Computed values

| Formula | System | Theory | Closest S-Si separation at the solute atom [Å] | Closest S-Ni separation at the solute atom [Å] | Bader charge of solute S [e] | Volume of the Voronoi polyhedron around the S solute [Å3] |
|---|---|---|---|---|---|---|
| S substituting for Si at the Σ11 (113)[1-10] symmetric tilt grain boundary in fluorite NiSi2 | most stable site, one solute atom per 0.72 nm² | r2SCAN | 2.13 | 2.21 | -0.98 | 16.2 |